First-principles data

With r²SCAN+rVV10, we obtain for Mg2P2Se6 (P-31m) a net magnetic moment μ of 0.00 Bohr magnetons per atom.
Calculations on BaMgSi (P4/nmm) with r²SCAN+rVV10 yield a net magnetic moment μ of 0.00 Bohr magnetons per atom.